Computed values

YInB2N4 (Pmmm)
functional: PET-MAD-S 1.6 (machine-learned potential)
volume: 11 Å³/atom

RuSi2 (#225)
functional: optB88-vdW
volume: 16 Å³/atom